Q: What does DFT-LDA give for a (001) slab of TaSi₂ in Fddd (13.0 Å film) (remark: doubtful: it includes the strain energy of another functional's geometry)?
A: The surface energy is 2.62 J/m².

Q: What does SevenNet-0 (machine-learned potential) give for a neutral Al vacancy (4-fold site) in GaAl₂B₃N₆ in Cm (36-atom cell, from the pure elements) (remark: doubtful: it includes the strain energy of another functional's geometry)?
A: The defect formation energy is 5.20 eV.